Computed values

InGaNSb (R3m) / GGA-PBEsol (remark: doubtful) / average Fermi velocity: 4.461 10⁵ m/s